Q: What does r²SCAN molecular dynamics give for one impact of a neutral 56 eV Ar atom on (0001) surface of graphite (incidence along the surface normal, impact parameters of 0.70 Å and 0.72 Å with respect to two first-layer C atoms, surface temperature 0 K, depth counted downward from the top host atom) (remark: the total energy wasn't well conserved; one trajectory, not a mean)?
A: The projectile's kinetic energy 27.4 fs into the simulation is 8.62 eV, the projectile's kinetic energy 38.1 fs into the simulation is 6.56 eV, the projectile's kinetic energy 149.8 fs into the simulation is 4.56 eV, the projectile's kinetic energy 326.8 fs into the simulation is 0.36 eV, the projectile's kinetic energy 480.6 fs into the simulation is 1.45 eV and the projectile's kinetic energy 693.3 fs into the simulation is 0.07 eV.

Task: estimate the ωB97M-V//ωB97X-D3(BJ) result for dissociative electron ionisation of an isolated RuCl₄ molecule into RuCl₃⁺, atomic chlorine and 2 outgoing electrons (remark: not checked against measurements; a ground state's spin is unsure).
Answer: thermochemical threshold at 0 K 12.09 eV

Q: What does PBE0-D3(BJ)//ωB97X-D3(BJ) give for the gas-phase dissociation SiH2(tBu) → SiH(tBu) + H (remark: not checked against measurements)?
A: The dissociation energy at 0 K is 2.91 eV.

Task: estimate the one-shot HSE06 on r²SCAN+rVV10 orbitals and geometries result for a free-standing (101) slab of nonpolar orthorhombic (Pbcn) Hf₀.₅Zr₀.₅O₂ with 8 cation layers (indices in the a, b, c = 4.9, 5.7, 5.2 Å setting, Hf/Zr alternating plane by plane, adsorbate-free) (remark: not checked against measurements; it may have no barrier to the lower form; only metastable).
Answer: E_surf (mean of both faces) 1.55 J/m² and energy with respect to the bulk monoclinic (P21/c) phase 575.7 meV per cation

Task: estimate the r²SCAN ΔSCF on r²SCAN+rVV10 geometries result for a surface O atom (bonded to H and 3 Zn; level with the surface's top heavy atom; one of 6 alike) of hydroxylated wurtzite ZnO(0001) (5.6 bridging OH/nm²) (remark: the slab has an unscreened polarization field).
Answer: EB(O 1s) (E_vac = 0, calibrated to one experimental line) 534.63 eV and final-state (screening) contribution to the O 1s binding energy shift from the substrate line 1.01 eV

Task: estimate the r²SCAN+rVV10 result for the reaction La* + F* + Hacnac(g) → La(acnac)* + HF(g) (acnac = 4-iminopent-2-en-2-olate) at a top La atom (originally bonded to 9 F) on LaF₃ (0001) (surface area of 1.33 nm² per cell) (remark: not checked against measurements).
Answer: ΔE_uptake of the ligand 0.24 eV

Task: estimate the rev-vdW-DF2 result for HN(CH₃)₂ adsorbate on the aluminum-terminated (001) face of θ-CuAl₂.
Answer: ΔZPE_ads 0.07 eV, net QTAIM charge on the adsorbate -0.13 e, ΔΦ (after minus before adsorption) at one adsorbate per 1.46 nm² -0.65 eV and largest harmonic frequency of the adsorbed species 3181 cm⁻¹

Task: estimate the r2SCAN meta-GGA result for InAs:B (F-43m, [B] = 1.1×10²¹ cm⁻³, 6.25% of the In sublattice) (periodic doping, neutral charge state, lattice vectors held at pristine r2SCAN+rVV10 values, SOC off) (remark: not checked against measurements; the doped cell's gap is inverted; the doped cell is a semimetal).
Answer: calculated HOMO–LUMO gap of the doped supercell over the sampled k-points 0.000 eV

Q: What does r²SCAN on an unrelaxed geometry taken from a crystal give for gaseous Mo(iPr-amd)(C5Me5)(NtBu) (from the crystal with space group P212121, 4 formula units per primitive cell)?
A: The energy of the S = 1 state relative to the S = 0 state is 170 kJ/mol.

Task: estimate the binary-encounter-Bethe (BEB) theory on Hartree-Fock orbitals with an ωB97M-V threshold result for gaseous AlH2F (name: fluorodihydridoaluminium) (remark: not checked against measurements).
Answer: total ionisation cross section σ_ion for 100 eV electrons 4.30 Å², total ionisation cross section σ_ion for 200 eV electrons 3.47 Å², total ionisation cross section σ_ion for 500 eV electrons 2.09 Å² and total ionisation cross section σ_ion for 1000 eV electrons 1.28 Å²

Task: estimate the transition-state theory on rev-vdW-DF2//r²SCAN+rVV10 result for the reaction [O]* + Mo(CO)6 → [O]Mo(CO)5* + CO at a full inhibitor layer of butanoic acid (bound by nPrCOOH → C4H7O* + O* + ½ H2; 3.9 per nm²), less one molecule per cell, on clean (110) surface of molybdenum (1.54 nm² supercell, gas pressure 10 Pa) (remark: not checked against measurements; from a constrained structure, not a true saddle; other bonds change too; with estimated vibrations).
Answer: base-10 logarithm of the per-site net rate in s⁻¹ at 150 °C, assuming no competing reactions -6.9, base-10 logarithm of the per-site net rate in s⁻¹ at 250 °C, assuming no competing reactions -6.3 and base-10 logarithm of the per-site net rate in s⁻¹ at 350 °C, assuming no competing reactions -5.8

Q: What does rev-vdW-DF2 give for the transition state for F diffusion into Si-terminated Mo₃Si(110) (F coverage 1.5 atoms/nm², between the most stable surface site and the most stable subsurface site up to 2.15 Å deep) (remark: the saddle leads to a state with a displaced host atom)?
A: The F height above the topmost atoms of the clean surface is -2.18 Å, the r(F–nearest Mo) is 2.06 Å, the r(F–nearest Si) is 2.37 Å and the F Bader charge is -0.79 e.

Task: estimate the r²SCAN+rVV10 result for the reaction [C11H19O2]* + Ru(tmm)(CO)3 → [C11H19O2]Ru(tmm)(CO)2* + CO (Ru(tmm)(CO)3 = tricarbonyl(trimethylenemethane)ruthenium) at a full inhibitor layer of 2,2,6,6-tetramethyl-3,5-heptanedione (enol) (bound by Hthd + NH2* → C11H19O2* + NH3; 1.7 per nm²), less one molecule per cell, on amorphous Si₃N₄ surface with 4.3 NH₂ nm⁻² and 4.3 NH nm⁻² (A = 1.16 nm² per cell) (remark: not checked against measurements; an unconfirmed saddle; its edge-sharing tetrahedra may be unusually reactive; one patch of a glass that a learned potential made; the reference layer relaxed to a lower form; the slab has a lower form).
Answer: transition-state energy referenced to the reactants at infinite separation 1.51 eV and activation barrier from the adsorbed state 2.28 eV

Q: What does r2SCAN meta-GGA give for an O atom (bonded to 1 In and 3 Zn; 3.18 Å from the defect) at an O vacancy holding one H (charge -1; as H on metal; the missing O was bonded to 3 In; nearest metals In at 1.9 Å, In at 2.2 Å, In at 2.4 Å, In at 2.5 Å and Ga at 3.6 Å) in amorphous In-Ga-Zn-O (In:Ga:Zn = 5:1:6) (remark: such values missed their lab check; a learned potential made the glass; it may ionize in a larger cell; metals trap two of the electrons, and in HSE06 such forms are almost never as stable as charge +1; includes a lasting rearrangement of the glass)?
A: The ¹⁷O quadrupole coupling constant (C_Q) is -1.17 MHz and the quadrupole asymmetry parameter η is 0.87.

Q: What does PBEsol on r²SCAN+rVV10 geometries give for a shorted MIM capacitor with a wurtzite Al₀.₆₇Sc₀.₃₃N(0001) dielectric and Pt(111) electrodes (8 cation planes thick, ordered alloy with zigzag chains of the rarer cation, fcc Pt strained to fit the film, abrupt single-domain model, with 1/3 N removed for each outermost cation at its top interface) (remark: not checked against measurements; a band edge may be pinned at the Fermi level; such voltages were far off in lab checks, mostly with the wrong sign)?
A: The built-in voltage (ΦBn,top − ΦBn,bottom)/q at D = 0 is -0.91 V.

Q: What does r2SCAN meta-GGA give for an O atom (bonded to 2 In and 2 Zn; 2.57 Å from the defect) at an O vacancy holding one H (charge -1; as H on metal; the missing O was bonded to 2 In, 1 Ga and 1 Zn; nearest metals Zn at 1.8 Å, In at 1.8 Å, Ga at 1.9 Å, In at 2.7 Å and Ga at 3.3 Å) in a-InGaZnO₄ model prepared by cooling at 270 K/ps (remark: such values missed their lab check; a learned potential made the glass; it may ionize in a larger cell; metals trap two of the electrons, and in HSE06 such forms are almost never as stable as charge +1; includes a lasting rearrangement of the glass)?
A: The ¹⁷O quadrupole coupling constant (C_Q) is 4.67 MHz and the quadrupole asymmetry parameter η is 0.55.

Task: estimate the HISS result for fluorine incorporated in place of oxygen in an amorphous oxide of In, Ga and Zn in the atomic ratio 10:1:1 (n-type limit (EF at the CBM), chemical potentials set by ½F₂ and ½O₂, original first shell of the O site: Zn at 2.03 Å, In at 2.13, 2.16 and 2.37 Å) (remark: a learned potential made the glass; not checked against measurements; one site in one model).
Answer: charged-state formation energy (q = +1) -0.95 eV and charged-state formation energy (q = -1) -0.19 eV

Q: What does LAK + Boltzmann transport with a constant mean free path give for tetragonal HfCd [P4/nmm, #129] (DFT-r2SCAN optimised crystal structure) (remark: the same calculation in r2SCAN missed its lab check)?
A: The apparent carrier conc. n_Hall at 295 K (from magnitude of avg. RH) is 1.94 ×10²² cm⁻³ and the μH/λ at 295 K (mean free path λ in nm) is 1.89 cm² V⁻¹ s⁻¹.

Task: estimate the r2SCAN meta-GGA result for an O atom (bonded to 2 In and 1 Ga at 1.85 to 2.21 Å) in amorphous In-Ga-Zn-O (In:Ga:Zn = 2:3:1) (quenched sample no. 1, free of defects) (remark: such values missed their lab check; a learned potential made the glass).
Answer: ¹⁷O quadrupole coupling constant (C_Q) -4.28 MHz and quadrupole asymmetry parameter η 0.82

Q: What does r²SCAN+rVV10 give for ZnMe2 adsorbed on α-quartz SiO2(0001) with 9.7 geminal silanols per nm² (not dissociated, surface concentration 0.70E14 cm-2)?
A: The shortest adsorbate-surface Zn(ads)···O(surf) contact (non-bonded) is 2.75 Å and the largest change in d(Zn–C) from the free to the adsorbed molecule is 0.014 Å.

Task: estimate the scalar-relativistic Hartree-Fock result for the isolated neutral F–Br diatomic system (b = 0 trajectory on the lowest electronic state found, as a function of relative translational energy) (remark: not checked against measurements).
Answer: closest-approach distance at 1 eV 1.478 Å, closest-approach distance at 3 eV 1.384 Å, closest-approach distance at 10 eV 1.232 Å, closest-approach distance at 30 eV 1.059 Å, closest-approach distance at 100 eV 0.849 Å and closest-approach distance at 300 eV 0.646 Å

Q: What does r2SCAN meta-GGA give for Fe-doped polar orthorhombic Hf₀.₅Zr₀.₅O₂ (Pca2₁) with Fe on 12.5% of cation sites and charge-compensating vacancies on 3.12% of O sites (unstressed, one Hf₁₄Zr₁₄Fe₄O₆₂ special quasi-random structure, single-domain, long axis labelled 1, positive 3 along the polarization relative to the fluorite parent phase) (remark: not checked against measurements)?
A: The piezoelectric coefficient e33 is -1.42 C/m², the piezoelectric coefficient e31 is -1.92 C/m², the piezoelectric coefficient e32 is -1.60 C/m², the piezoelectric coefficient e15 is -0.21 C/m² and the piezoelectric coefficient e24 is 0.44 C/m².

Q: What does optB88-vdW//rev-vdW-DF2 give for the reaction Rh(acac)(cod)* → Rh(cyclo[CH2CH2CHCHCH2CHCHCH])(acac)* + H* on Rh(111) (acac: acetylacetonate, cod: 1,5-cyclooctadiene) (remark: the same calculation in rev-vdW-DF2 missed its lab check)?
A: The activation energy from the adsorbed reactant is 0.89 eV and the transition-state energy referenced to the vapour-phase reactant is -1.85 eV.

Task: estimate the HSE06 on r²SCAN geometries result for a Ga atom (neighbours O at 1.80, 1.83, 1.87 and 1.91 Å; nearest metal Zn at 3.05 Å; 4.17 Å from the defect) at an O vacancy (charge +1; the missing O was bonded to 1 In, 1 Ga and 1 Zn; nearest metals Ga at 1.7 Å, Zn at 2.0 Å, In at 2.5 Å, Ga at 3.1 Å and In at 3.5 Å) in amorphous In-Ga-Zn-O (In:Ga:Zn = 1:3:2) (remark: a learned potential made the glass; this form is never the stable one in HSE06).
Answer: s contribution to the local spin moment in the PAW sphere 0.003 electrons, l = 1 projected spin population in the atom's PAW augmentation sphere 0.005 electrons and d component of the site-projected spin magnetisation (PAW sphere) 0.002 electrons